Calculated properties

compound & symmetry & system & theory & remark & result \\
\hline
Ag2Cu4Al & R3m & - & PBEsol & - & lattice constant a 2.724 Å; lattice constant c 44.36 Å \\
Ga₂B₅P₆Sb & R3m & neutral vacancy on the P sublattice (V_P) (site 1 of 6), 42-atom host supercell, chemical potentials taken from the elemental phases & PBEsol & doubtful: a label or description may not fit the structure that was computed & defect formation energy 2.3 eV \\
SrCa2Zn2Ga2 & R-3m & neutral Ga interstitial, 28-atom cell, from the pure elements & r²SCAN & - & defect formation energy -0.2 eV \\
Sr₂HfTe₄ & Pbam & - & PBEsol & doubtful: the gap is so narrow that the bands may be inverted & hole mass (harmonic mean over directions) 0.310 m_e \\
RuPtCuAl & Pmmm & - & BEEF-vdW & doubtful: the cell and its end members may not have kept one structure & energy of mixing from Pt2CuAl and Ru2CuAl in the P4/mmm structure 18.41 meV/atom \\
Ge₃As₂P & C2/m & - & r²SCAN+D3(BJ) & - & volume 23 Å³/atom \\
InSb₂Se & P1̄ & (0 1 0)-oriented surface, slab thickness = 7.0 Å & PBEsol & - & computed band gap 0.6 eV \\
stannite Cu₂CdGeTe₄ & - & - & HSEsol & - & computed gap between filled and empty levels 0.569 eV \\
Sn8Ge7Si & P3m1 & neutral Si-on-Ge antisite (site 6 of 7), 48-atom cell & r²SCAN & doubtful & density of states within about 0.4 eV of the Fermi level 0.130 states/eV per atom \\
Pt₃Pd₃Ge₂Si & P3 & - & r²SCAN & - & density of states within about 0.4 eV of the Fermi level 0.194 states/eV per atom \\
Nb₄AlC₃ MAX phase & - & Mo substituting for Nb (Mo_Nb) (3-fold site), Mo doping level: 12.5% & WC & - & density of states within about 0.4 eV of the Fermi level 0.365 states/eV per atom \\
MgCd₂Zn₃Te₆ & Pmm2 & Se substituting for Te (Se_Te) (site 3 of 6), substitution level 1/12 & r²SCAN+rVV10 & - & computed widest gap near the Fermi level 1.599 eV; computed gap between filled and empty levels 1.599 eV \\
RhPdIn2 & P4/mmm & neutral Pd-on-Rh antisite, 32-atom cell, from the pure elements & HSE06 & doubtful: it includes the strain energy of another functional's geometry & defect formation energy 0.0 eV \\
Ti2CrPt2CuAl2 & P-4m2 & - & r²SCAN & - & density of states within about 0.4 eV of the Fermi level 0.439 states/eV per atom \\
K₂AuAgO₄ & Amm2 & (0 1 0)-oriented surface, slab thickness = 10.7 Å & r²SCAN+D3(BJ)-ATM & - & electron affinity 3.6 eV \\
La₂NiSb & Pnma & - & SevenNet-0 (machine-learned potential) & - & lowest optical phonon at the zone centre (negative if imaginary) 34.46 cm⁻¹ \\